DFT results

| Compound | Case | Theory | Remark | Mo 3d5/2 core-level binding energy relative to EF (calibrated against one experimental peak) [eV] | Molybdenum 3d5/2 core-electron binding energy shift (ΔCEBE) from the same level in the substrate [eV] |
|---|---|---|---|---|---|
| pristine Mo(110) | surface Mo atom (bonded to 10 Mo, and to 2 C of the adsorbate; 0.1 Å above the adsorbate-free surface's top heavy atom; one of 2 alike) beside intact adsorbed HfCp2Me2, coverage 0.89 per nm² | PBEsol ΔSCF on r2SCAN+rVV10 geometries | its lab check passed, but had no case like this; partly dissociated, with a bond stretched by over 18%; at best metastable, as a reacted form is lower | 227.86 | -0.04 |